Calculated properties

Formula & Space group & Case & Method & Result \\
\hline
ScInO3 & R-3 & neutral In vacancy, 40-atom cell & r2SCAN & average outward movement of the atoms coordinating the defect site 0.187 Å; largest host-atom relaxation distance 0.247 Å \\
MgZnO2 & R-3m & neutral H at an interstitial site, 28-atom cell, from the pure elements & PBEsol & formation enthalpy 2.71 eV \\
AgAl6 & R-3 & (11-20) surface plane, 7.5 Å film & EAM (force field) & E_surf 1.10 J/m2 \\
Ga2PAs & C2 & neutral Ga vacancy (next to 2 As and 2 P), 36-atom cell & PBE & average outward movement of the atoms coordinating the defect site -0.154 Å; largest host-atom relaxation distance 0.254 Å \\